We ran GW (G0W0@r2SCAN) on orthorhombic Mg3HgS4 [Pmn2_1] and found that its theoretical minimum direct band gap is 3.88 eV, its Z_VBM is 0.77, its Z(CBM) is 0.81, its theoretical band gap including spin-orbit coupling is 3.87 eV and its theoretical smallest direct gap including spin–orbit coupling (SOC) is 3.87 eV.

When Zr3Ni2Zn3 [P-62m] is calculated with r2SCAN, the ρλ product along the least favorable axis is 18.2 ×10⁻¹⁶ Ω m².

When rhombohedral K3Na3SrI8 [R-3m] is calculated with r2SCAN+rVV10, the theoretical energy gap is 4.49 eV.

We ran r2SCAN+rVV10 on monoclinic RbFeCrTe3 [P2_1/m] and found that its rubidium 4p occupation number per atom is 6.0, its barycentre of the filled part of the Rb 4p band referenced to the Fermi energy is -11.99 eV, its iron 3d occupation number per atom is 6.6, its barycentre of the filled part of the Fe 3d band referenced to the Fermi energy is -3.36 eV, its chromium 3d occupation number per atom is 4.9 and its barycentre of the filled part of the Cr 3d band referenced to the Fermi energy is -2.29 eV.

We ran r2SCAN on NaCl-type TbSe and found that its imaginary part of the interband dielectric function at 0.5 eV is 3.6, its imaginary part of the interband dielectric function at 0.75 eV is 1.9, its imaginary part of the interband dielectric function at 1 eV is 1.8, its imaginary part of the interband dielectric function at 1.25 eV is 1.7, its imaginary part of the interband dielectric function at 1.5 eV is 1.6 and its imaginary part of the interband dielectric function at 2 eV is 1.3.

We ran r2SCAN on monoclinic MgTi2O5 [P2_1] and found that its average Bader volume of Mg is 4.6 Å³, its average Bader volume of Ti is 7.1 Å³ and its average Bader volume of O is 14.4 Å³.

We ran r2SCAN+rVV10 on monoclinic C12H8Br2N2O2 [P2_1/c] and found that its C–H nearest-neighbor distance is 1.08 Å, its O–N nearest-neighbor distance is 1.26 Å, its nearest-neighbour spacing d(C–C) is 1.39 Å and its C–Br nearest-neighbor distance is 1.90 Å.

When beta-SrGe(PO4)2 is calculated with r2SCAN, the K_0 is 87 GPa.